First-principles data

Crystal	Case	Functional	Remark	Result
amorphous Si3N4 with 4.3 NH2 and 4.3 NH per nm²	reaction [C5H7O2]* + Mo(NtBu)2(NMe2)2 → NMe2* + [C5H7O2]Mo(NtBu)2(NMe2) (Mo(NtBu)2(NMe2)2 = bis(tert-butylimido)bis(dimethylamido)molybdenum) at a full inhibitor layer of acetylacetone (enol) (bound by Hacac + NH2* → C5H7O2* + NH3; 3.4 per nm²), less one molecule per cell,, 1.16 nm² cell	rev-vdW-DF2//r2SCAN+rVV10	not checked against measurements; from a constrained structure, not a true saddle; its edge-sharing tetrahedra may be unusually reactive; one patch of a glass that a learned potential made; the slab has a lower form	transition-state energy relative to the separated reactants 3.73 eV
bare tungsten(110)	reaction HfCp(OMe)3 → C8H13HfO3* + H* (by C-H scission; HfCp(OMe)3 = (cyclopentadienyl)trimethoxohafnium) at a full inhibitor layer of (dimethylamino)trimethylsilane (bound by SiMe3(NMe2) → SiC5H14N* + ½ H2; 2.0 per nm²), surface cell area 1.48 nm²	r2SCAN+rVV10	not checked against measurements; the inhibitors move aside, over an unknown barrier	transition-state energy relative to the separated reactants 0.37 eV; ΔE‡ (from the adsorbed state) 1.07 eV; inhibitor-induced shift in transition-state energy (inhibited minus uninhibited surface, each at its best site) 3.67 eV; energy change of reaction from isolated reactants to adsorbed products -1.06 eV
bare Ru(0001)	reaction Ru(dmpd)2 → C14H21Ru* + H* (by C-H scission; Ru(dmpd)2 = bis(2,4-dimethylpentadienyl)ruthenium) at a full inhibitor layer of bis(dimethylamino)dimethylsilane (bound by SiMe2(NMe2)2 → SiC6H17N2* + ½ H2; 1.9 per nm²), less one molecule per cell,, 1.57 nm² cell	optB88-vdW//r2SCAN+rVV10	not checked against measurements; a higher saddle may lie on the way; a spectator ligand has slipped on or left its metal; an unconfirmed saddle; the inhibitors move aside, over an unknown barrier	transition-state energy relative to the separated reactants -0.44 eV; inhibitor-induced shift in transition-state energy (inhibited minus uninhibited surface, each at its best site) 2.16 eV
amorphous SiO2 surface bearing 4.1 OH groups per nm²	reaction Ru(tmm)(CO)3 → Ru(tmm)(CO)2* + CO (Ru(tmm)(CO)3 = tricarbonyl(trimethylenemethane)ruthenium) at a full inhibitor layer of benzotriazole (bound by benzotriazole + OH* → C6H4N3* + H2O; 2.1 per nm²), surface cell area 1.45 nm²	optB88-vdW//r2SCAN+rVV10	not checked against measurements; an unconfirmed saddle; one patch of a glass that a learned potential made; the slab has a lower form	transition-state energy relative to the separated reactants 1.21 eV; ΔE‡ (from the adsorbed state) 2.27 eV; inhibitor-induced shift in transition-state energy (inhibited minus uninhibited surface, each at its best site) 0.51 eV